Calculated properties

Within r²SCAN+rVV10, an adatom of Br on free-standing monolayer h-BN is found to have a q at E_F = E_VBM + E_g/2 of -1 e.

Zr on C's site in 3C-SiC [F-43m] was studied in r²SCAN (remark: the spin is unsure), where its local magnetic moment on the Zr atom in charge state +1, within its PAW sphere equals 0.39 μ_B.

the aqueous cleavage of the B-O bond of [B(OH)3-OSiH3]⁻ (a cluster model of borosilicate glass) by acid hydrolysis with H3O⁺ (1 M etchant, +3 explicit H2O, dissociative route) was studied in PBE0-D3(BJ)/SMD//B3LYP-D4 (remark: this method missed its lab check), where its G(reactant complex) − G(separated reactants) at 25 °C equals -25.2 kJ mol⁻¹, its Gibbs energy of the first transition state relative to the separated reactants (B-O breaks, 25 °C) equals -0.5 kJ/mol, its free energy of the bond-cleaved intermediate (no replacement group bound) with respect to the isolated reactants at 25 °C equals -42.6 kJ mol⁻¹, its Gibbs free energy change ΔG on going from the separated reactants to the second TS (B–O bond formation) at 25 °C equals -5.6 kJ mol⁻¹ and its Gibbs free energy of the product complex relative to the separated reactants at 25 °C equals -12.7 kJ mol⁻¹.

the aqueous cleavage of the Si-Si bond of Si(SiH3)2(OH)-SiH3 (a cluster model of silicon) by F⁻ (4 further explicit waters, etchant at 1 mol/L, associative path) was studied in r²SCAN-D4/SMD//B3LYP-D4 (remark: this method missed its lab check), where its G(reactant complex) − G(separated reactants) at 25 °C equals 11.4 kJ mol⁻¹, its Gibbs energy of activation Δ‡G for TS1 measured from the isolated reactants (formation of the Si-F bond, 25 °C) equals 45.7 kJ mol⁻¹, its free energy ΔG of the reaction intermediate referenced to infinitely separated reactants (adduct, 25 °C) equals 30.6 kJ mol⁻¹, its Gibbs free energy of TS2 (Si–Si cleavage and H transfer) relative to the separated reactants at 25 °C equals 68.1 kJ mol⁻¹ and its Gibbs free energy of the product complex relative to the separated reactants at 25 °C equals -59.5 kJ mol⁻¹.